the gas-phase dissociation TiH⁺ → Ti⁺ + H; ωB97M-V//ωB97X-D3(BJ) (remark: not checked against measurements); dissociation energy at 0 K: 2.37 eV
amorphous 2:1:3 indium-gallium-zinc oxide, H on metal at an O vacancy holding two H (charge 0); HSE06 on r²SCAN geometries (remark: such values missed their lab check, which had only other elements; a learned potential made the glass); mean magnitude of the ²H quadrupolar coupling constant C_Q over 4 sites: 0.071 MHz; ²H nuclear quadrupole coupling constant C_Q (absolute value, minimum over 4 sites): 0.034 MHz; highest absolute value of C_Q(²H) across 4 sites: 0.091 MHz; 1σ scatter of absolute ²H C_Q values over 4 sites: 0.026 MHz